Calculated properties

Formula	Symmetry	System	Functional	Remark	Energy relative to the I4/mmm ordering [meV atom⁻¹]
Sn2CdS3	No. 139	I4mm-type ordering	HSE	doubtful: it includes the strain energy of another functional's geometry	-0.010